Computed values

GGA-PBEsol predicts that NiCu (P-6m2) has an energy of formation of 0.0 eV/atom.
RPBE gives NbWSe4 (No. 8) a density of states within about 0.2 eV of the Fermi level of 0.503 states/eV per atom.